| crystal | case | method | remark | result |
|---|---|---|---|---|
| Si(100)-(2×1):H with one H bonded to each Si of every dimer | band of the symmetric Mo-O stretch of O bonded to Mo (one mode per cell) at the reacting site after the step Si-H* + MoO2Cl2 → Si-MoO2Cl* + HCl, 1.2 nm² cell | r2SCAN+rVV10 | the product may have lower forms | mean length of the stretching bonds 1.686 Å; Cartesian force constant between the bond's two atoms (along the bond) 49.2 eV/Å² |
| α-cristobalite SiO2(101) slab bearing 4.9 single silanols (≡Si-OH) per square nanometer of surface | band of the symmetric Si-C stretch of CH3 bonded to Si (mixed with the Si-N stretch of N bonded to two C and Si; one mode per cell) at the reacting site after the step O-H* + SiMe2(NMe2)2 → O-SiMe2(NMe2)* + HNMe2, 1.6 nm² cell | PBEsol | the product may have lower forms | mean length of the stretching bonds 1.857 Å |
| β-Si3N4(0001) (NH2: 6.0 nm⁻², NH: 6.0 nm⁻²) | band of the Si-N stretch of NH2 bonded to Si (mixed with the motion of the slab's own bonds; 2 modes per cell) at the reacting site before the step N-H* + HfCp(NMe2)3 → N-Hf(C5H5)(NMe2)2* + HNMe2, 1.5 nm² cell | rev-vdW-DF2 | - | mean length of the stretching bonds 1.741 Å |
| hydroxylated monoclinic HfO2(-111) with terminal and bridging OH densities of 2.3 and 2.3 nm⁻² respectively | band of the O-H stretch of weakly hydrogen-bonded OH bonded to Hf (one mode per cell) at the reacting site before the step (O)2HfCl2* + H2O → (O)2HfCl(OH)* + HCl (earlier: HfCl4 binds at O-H and loses Cl as HCl, then the grafted group loses Cl as HCl to another O-H), 1.3 nm² cell | PBEsol | - | mean length of the stretching bonds 0.978 Å |